We ran r²SCAN on r²SCAN+rVV10 geometries on a surface Cu atom (bonded to 9 Cu, and to C of the adsorbate; level with the adsorbate-free surface's top heavy atom; one of 3 alike) beside reacted COS (split into CO (on Cu) and S (on Cu)) on bare Cu(111) surface (coverage 1.14 × 10¹⁴ cm⁻²) (remark: other products may be lower) and found that its initial-state Bader charge of Cu (no core hole) is 0.10 e, its Bader charge of Cu with the core hole (hole charge included) is 0.56 e and its highest minus lowest initial-state Cu 2p3/2 core-level shift (CLS) among like atoms is 0.34 eV. We ran r²SCAN+rVV10 on one Cu atom on free-standing monolayer h-BN with a six-atom hole (one ring) whose 6 rim atoms each carry one H (in its adsorbed configuration) and found that its electrons lost by Cu according to Bader charge analysis is 0.06 e, its Hirshfeld-partitioned spin magnetization on Cu is 0.72 Bohr magnetons, its total spin magnetic moment is 1 Bohr magnetons, its shortest Cu-H distance is 1.75 Å and its shortest Cu-B distance is 2.15 Å. We ran r2SCAN meta-GGA on substitutional Cu on the Mo site in amorphous Mo₂C (mean across local environments, one per site) (remark: a learned potential made the glass) and found that its electrons lost by Cu according to Bader charge analysis is -0.13 e, its Bader volume of Cu is 12.1 Å^3, its magnetic moment of Cu is 0.0 Bohr magnetons and its minimum interatomic distance to Cu is 2.15 Å. When an extra Cu atom in amorphous Pd80Si20 (relaxed from the largest voids, mean over sites) is calculated with r2SCAN meta-GGA (remark: a learned potential made the glass), the net atomic charge of Cu from Bader analysis, saddle point of the easiest hop is 0.20 e, the Bader volume of Cu at the saddle point of the lowest-barrier hop is 11.6 Å^3, the local magnetic moment of Cu at the transition state of the lowest-barrier jump is 0.0 Bohr magnetons and the distance between Cu and the closest neighboring atom at the saddle point of the lowest-barrier jump is 2.43 Å. When copper interstitial in amorphous HfO₂ (charge -1 e, most stable site in each amorphous cell, cell-averaged) is calculated with r2SCAN meta-GGA (remark: a learned potential made the glass; charge or spin leaves the guest in some cells), the electrons lost by Cu according to Bader charge analysis is 0.02 e and the total spin magnetic moment is 0 Bohr magnetons. We ran r²SCAN+rVV10 on one Cu atom on free-standing monolayer 1H-MoS2 with Re in place of one Mo (where it lands) and found that its electrons lost by Cu according to Bader charge analysis is 0.51 e, its Hirshfeld-partitioned spin magnetization on Cu is 0.17 Bohr magnetons, its total spin magnetic moment is 2 Bohr magnetons, its shortest Cu-S distance is 2.21 Å and its shortest Cu-Mo distance is 2.72 Å. We ran r²SCAN+rVV10 on one Cu atom on a free-standing 1H-WSe₂ sheet with an isolated W vacancy (adsorbed from below) and found that its electrons lost by Cu according to Bader charge analysis is 0.49 e, its Hirshfeld-partitioned spin magnetization on Cu is 0.27 Bohr magnetons, its total spin magnetic moment is 1 Bohr magnetons, its shortest Cu-Se distance is 2.40 Å and its shortest Cu-W distance is 2.95 Å. When a copper dopant on a nitrogen site (CuN) in tetragonal Ta₄N₃ (I4/mmm, no. 139) (ordered alloy, ground-state site among the inequivalent ones) is calculated with r2SCAN meta-GGA, the QTAIM atomic charge q(Cu) is -1.33 e, the local magnetic moment on Cu is 0.0 Bohr magnetons, the Ω_rel is 10.6 Å^3 and the minimum Cu-Ta distance is 2.37 Å. When substitutional copper (CuNb) in cubic niobium (Im3̄m, no. 229) is calculated with r2SCAN meta-GGA, the QTAIM atomic charge q(Cu) is -0.87 e, the local magnetic moment on Cu is 0.0 Bohr magnetons, the Ω_rel is -5.8 Å^3 and the minimum Cu-Nb distance is 2.85 Å. When one Cu atom on free-standing pristine monolayer 1H-NbS2 (where it lands) is calculated with rev-vdW-DF2, the electrons lost by Cu according to Bader charge analysis is 0.53 e, the Hirshfeld-partitioned spin magnetization on Cu is 0.00 Bohr magnetons, the total spin magnetic moment is 0 Bohr magnetons, the shortest Cu-S distance is 2.25 Å and the shortest Cu-Nb distance is 2.71 Å. We ran rev-vdW-DF2 on lone Cu atom on a substrate-free pristine 1H-TaS₂ single layer (in its adsorbed configuration) and found that its electrons lost by Cu according to Bader charge analysis is 0.52 e, its Hirshfeld-partitioned spin magnetization on Cu is 0.00 Bohr magnetons, its total spin magnetic moment is 0 Bohr magnetons, its shortest Cu-S distance is 2.25 Å and its shortest Cu-Ta distance is 2.72 Å. We ran r2SCAN meta-GGA on a single Cu interstitial in low-density amorphous SiO₂ (charge +1 e, most stable site in each amorphous cell, cell-averaged) (remark: the glass is a bond-switching model) and found that its electrons lost by Cu according to Bader charge analysis is 0.74 e and its total spin magnetic moment is 0 Bohr magnetons.